[LDA] Pca2₁ HfO2 with 9.38% Pb on cation sites, compensated by vacancies on 4.69% of O sites, no applied stress, random alloy modelled by one Hf29Pb3O61 SQS, single-domain, axis convention: 1 the longest axis, 3 parallel to P on the fluorite-referenced branch (remark: not checked against measurements): elastic constant C11 = 339 GPa, elastic constant C22 = 306 GPa, elastic constant C33 = 324 GPa, elastic constant C23 = 99 GPa, elastic constant C13 = 100 GPa, elastic constant C12 = 119 GPa